We ran r²SCAN on H-doped Rh Σ5 (310)[001] symmetric tilt grain boundary (fcc) (0.91 nm² per solute atom) (remark: this method missed its lab check) and found that its E_seg,min (from a bulk Rh interstitial site, negative if bound) is -0.36 eV.
We ran r²SCAN on N at the coincidence interface of Rh(111) with Ti(0001) (one solute atom per 1.00 nm², matched at 16:13 surface cells, rotated by 13.9°, Ti strained by 1.6% and 1.6%) (remark: not checked against measurements; an idealized interface, with no sites tried inside the Ti; a lower, rearranged form isn't counted) and found that its E_seg,min (from a bulk Rh interstitial site, negative if bound) is -3.76 eV.
We ran r²SCAN on N at the coincidence interface of Rh(111) with N-terminated WC-type TaN(0001) (one solute atom per 1.00 nm², matched at 16:13 surface cells, rotated by 13.9°, TaN strained by 1.5% and 1.5%) (remark: not checked against measurements; an idealized interface, with no sites tried inside the TaN) and found that its E_seg,min (from a bulk Rh interstitial site, negative if bound) is -0.29 eV.
We ran r²SCAN on B segregated to the coincidence interface between Rh(111) and TiN(001) (Γ = 1/1.00 atoms/nm², 16:11 interface supercell, twisted by 4.3°, TiN lattice strained 2.4% and -0.8%) (remark: not checked against measurements; an idealized interface, with no sites tried inside the TiN) and found that its E_seg,min (from a bulk Rh interstitial site, negative if bound) is -1.05 eV.